First-principles data

formula & symmetry & case & method & result \\
\hline
MgPbSnSe3 & P3m1 & (11-20) surface, 6.2 Å film & DFT-PBEsol & calculated band gap 0.29 eV \\
C49 titanium disilicide & Cmcm, orthorhombic & - & DFT-PBEsol & density of states N(E) averaged over approximately E$_{F}$ ± 0.4 eV 0.285 states/eV per atom \\